RPBE//rev-vdW-DF2 run on Ni(CH2CHCH2)2 adsorbed on Ni/Si-terminated NiSi(111) (remark: the same calculation in rev-vdW-DF2 missed its lab check) finished: adsorbate binding energy (negative = attractive) = -1.78 eV, formation energy, ΔE_form, using solid Ni, CH4 gas and H2 gas as references = 5.97 eV
DFT (LDA) run on wurtzite AlN with B on 16.7% of the cation sites, with the dopants filling adjacent basal planes in turn, stress-free, Al40B8N48 cell finished: static k value perpendicular to the c-axis at fixed strain = 8.90, ε∥(0) for E ∥ c at fixed strain = 9.88
DFT-HSE06 run on diamond cubic silicon (Fd-3m), point defect Tl_Si, charge 0, spin 1/2, about C3v symmetry (remark: probably depends on the cell's size) finished: total spin-up minus spin-down population of the Si atoms = 0.90 electrons, total spin-up minus spin-down population of the Tl atoms = 0.10 electrons
CCSD(T)//ωB97X-D3(BJ) run on gaseous BF(NH2)2, name: diaminofluoroborane finished: vertical ionization potential = 9.88 eV
DFT-r2SCAN run on fluorite-type PtGa2 (Fm-3m) (remark: not checked against measurements) finished: total Fermi surface area, summed over both spins = 37.6 Å⁻², average Fermi velocity = 11.9 ×10⁵ m/s, density of states at the Fermi level = 0.356 states/(eV atom)
a collision-limit estimate on ωB97M-V//PBE0-D3(BJ) run on gas-phase reaction InMe3(NCMe) → InMe3 + MeCN, NCMe: acetonitrile (remark: not checked against measurements) finished: log₁₀ of the upper-bound high-pressure-limit rate coefficient in s⁻¹ at 200 °C = 12.2, log₁₀ of the upper-bound high-pressure-limit rate coefficient in s⁻¹ at 300 °C = 13.0
LAK on r²SCAN geometries run on a-InGaZnO4, Zn atom (bonded to 4 O; 3.24 Å from the defect) at an O vacancy holding two H (charge 0; as two H on metals; the missing O was bonded to 2 In, 1 Ga and 1 Zn; nearest metals Ga at 2.1 Å, In at 2.2 Å, Zn at 2.3 Å, In at 2.5 Å and Zn at 3.2 Å) (remark: such values missed their lab check; a learned potential made the glass; the sign means little, as η is near 1) finished: ⁶⁷Zn quadrupole coupling C_Q (eQV_zz/h) = -22.6 MHz
RPBE//r²SCAN+rVV10 run on Nb(110) with a terrace Br coverage of 3.3 nm⁻², etch step *NbBr2 + *Br → NbBr3(g) (the Nb is an adatom, and takes Br from the terrace), 1.23 nm² cell (remark: not checked against measurements; the open-shell product is less sure) finished: ΔE_rxn (to separated products) = 3.56 eV, desorption energy (E_des) of the gas-phase product = 3.35 eV
scalar-relativistic Hartree-Fock run on an isolated pair of neutral Li and Cs atoms, lowest electronic state found, relative to the separate atoms (remark: not checked against measurements) finished: interaction energy ΔE_int at 0.35 Å = 969.3 eV, interaction energy ΔE_int at 0.4 Å = 705.8 eV, interaction energy ΔE_int at 0.45 Å = 531.1 eV, interaction energy ΔE_int at 0.5 Å = 408.2 eV, interaction energy ΔE_int at 0.6 Å = 249.3 eV, interaction energy ΔE_int at 0.7 Å = 157.3 eV
ωB97M-V//ωB97X-D3(BJ) run on gas-phase ion-pair formation e⁻ + MoCp(CO)(NO) → MoCp(NO)⁻ + CO⁺ + e⁻ (remark: not checked against measurements; the double hybrid and the other functionals disagree) finished: 0 K thermochemical limit for the reaction = 14.79 eV
LAK + Landauer transport run on Σ17 (223)/[1-10] symmetrical tilt grain boundary in fcc silver (remark: the same calculation in r2SCAN missed its lab check; a lower structure may exist) finished: specific resistance = 0.154 fΩ m², average electron reflection coefficient = 11.7 %, Landauer–Büttiker conductance per unit area = 0.7651 ×10¹⁵ S/m²
scalar-relativistic MP2 run on an isolated pair of neutral Zr and Ba atoms, lowest electronic state found, spin-unrestricted (remark: unlike r2SCAN's) finished: number of unpaired electrons (nα − nβ) at r = 0.9 Å = 0.00, number of unpaired electrons (nα − nβ) at r = 1 Å = 0.00, number of unpaired electrons (nα − nβ) at r = 2 Å = 0.00, number of unpaired electrons (nα − nβ) at r = 2.2 Å = 0.00